Calculated properties

LAK on r2SCAN geometries predicts that a Zn atom (neighbours O at 2.01, 2.02, 2.03 and 2.47 Å; H at 1.71 Å; nearest metal Zn at 2.81 Å; 1.71 Å from the defect) at interstitial H (charge -1; as H on metal; nearest metals Zn at 1.7 Å, In at 1.9 Å, Zn at 2.9 Å, In at 2.9 Å and In at 3.4 Å) in amorphous InGaZnO4 of low density (5.53 g/cm³) (remark: such values missed their lab check; a learned potential made the glass; usually not the lowest form at this charge) has a nuclear quadrupole coupling constant C_Q of ⁶⁷Zn of -18.9 MHz and an asymmetry parameter η of the electric field gradient tensor of 0.65.